Calculated properties

| Crystal | Space group | Case | Theory | Remark | Result |
|---|---|---|---|---|---|
| In7NP3As3 | #44 | +1.5% isotropic strain within the (001) plane | DFT-PBEsol | - | longest distance from As to its first shell of neighbours 2.617 Å; strain normal to the (001) plane -1.838 % |
| Ba2HfZrO6 | #123 | +1.5% strain applied along the [001] axis | DFT-PBEsol | without LO-TO splitting | highest zone-center phonon frequency 677 cm-1 |
| GeSnO4 | #65 | - | DFT-PBEsol | without LO-TO splitting | highest zone-center phonon frequency 773 cm-1 |
| GeSi3O8 | #12 | -0.5% isotropic strain within the (001) plane | PET-OMat-S (machine-learned potential) | - | volume 8.4 Å³/atom |